Simulation summary

lead indium gallium telluride (Pb2InGaTe5) (#33) by r2SCAN+rVV10 → V/N 34.8 Å³/atom
strontium silver fluoride (SrAg2F4) (#129) by r2SCAN+rVV10 → V/N 14.4 Å³/atom
palladium gallium telluride (PdGa2Te4) (#12), NM calculation by r2SCAN+rVV10 → V/N 28.7 Å³/atom
manganese chromium fluoride (MnCrF7) (#14) by r2SCAN+U+rVV10 → V/N 11.3 Å³/atom
Hf3O7 (C2/m) by r2SCAN+rVV10 → V/N 11.7 Å³/atom
intermetallic Co2Rh4Be3Al2 (#107) by r²SCAN → V/N 11.4 Å³/atom
calcium manganese germanide (CaMn3Ge) (#129) by r²SCAN → V/N 19.0 Å³/atom
hafnium indium bismuth selenide (HfInBiSe) (#8) by r2SCAN+rVV10 → V/N 24.9 Å³/atom
MgSi2Se5 (#4) by r2SCAN+rVV10 → V/N 25.1 Å³/atom
scandium ruthenium iridium silicide (Sc6Ru8Ir8Si7) (#225) by r²SCAN → V/N 15.2 Å³/atom
Zr2As2Te (#166) by r2SCAN+rVV10 → V/N 23.3 Å³/atom
intermetallic CoNi2Cu2 (#129) by r²SCAN → V/N 10.9 Å³/atom
nickel molybdenum telluride (NiMo3Te3) (#11) by r2SCAN+rVV10 → V/N 24.2 Å³/atom
intermetallic Fe2TaSn (#225) by r²SCAN → V/N 14.7 Å³/atom
Li7MgMn6S7Br7 (#143) by r2SCAN+U+rVV10 → V/N 23.2 Å³/atom
ZnFe2GeN4 (#7) by r²SCAN → V/N 11.4 Å³/atom